beta-Si$_3$N$_4$, missing N atom complexed with a Si-on-N antisite, N sites with 3 Si ligands, mean bond length 1.73 Å, and 3 Si ligands, mean bond length 1.74 Å, net spin moment 1 μB when the charge is +1 and 0 μB when it is 0, metastable geometry at charge 0 | HSE06 hybrid DFT | configuration coordinate displacement ΔQ for the +1/0 transition: 1.51 amu^½ Å | largest single-atom relaxation between charge states +1 and 0: 0.19 Å
monoclinic HfO$_2$ (space group P2$_1$/c), N in an interstitial position, M$_{tot}$ = 0 μ_B at q = -1, M$_{tot}$ = 1 μ_B at q = -2 | HSE06 hybrid DFT (remark: one charge is never the lowest (negative U)) | configuration coordinate displacement ΔQ for the -1/-2 transition: 6.18 amu^½ Å | largest single-atom relaxation between charge states -1 and -2: 0.75 Å
Si, Te-vacancy complex, M$_{tot}$ = 2 μ_B at q = 0, M$_{tot}$ = 1 μ_B at q = -1 | r2SCAN meta-GGA (remark: the spin is unsure) | configuration coordinate displacement ΔQ for the 0/-1 transition: 2.77 amu^½ Å | largest single-atom relaxation between charge states 0 and -1: 0.19 Å